Calculated properties

* ferroelectric orthorhombic hafnium oxide, complex formed by an O vacancy defect and substitutional Al on the Hf site (Vac_O–Al_Hf), charge 0, spin 1/2, on the O site with 4 Hf at a mean 2.18 Å, about C1 symmetry, nucleus: Hf with 6 O at 2.03 to 2.21 Å, with the most spin: r2SCAN on HSE06 geometries (remark: the electron may be partly the host's own) Voronoi spin population of the atom 0.285 electrons